Calculated properties

Q: What does r²SCAN give for a Ga atom (bonded to 4 O; 3.91 Å from the defect) at an O vacancy holding one H (charge -1; as H on metal; the missing O was bonded to 1 In and 2 Ga; nearest metals Ga at 1.6 Å, In at 1.6 Å, Ga at 2.2 Å, In at 3.1 Å and Ga at 3.6 Å) in melt-quenched amorphous InGaZnO4 (quench rate 3 K/ps) (remark: not checked against measurements; a learned potential made the glass; metals trap two of the electrons, and in HSE06 such forms are almost never as stable as charge +1; without the cell's charged background, about 0.2 eV higher per unit of positive charge; with the core hole its sign may differ)?
A: The Ga 1s binding energy shift in the initial-state approximation, relative to the Ga mean in the pristine film is -0.11 eV and the Ga 1s binding energy shift in the initial-state approximation, relative to the same atom without the defect is -0.08 eV.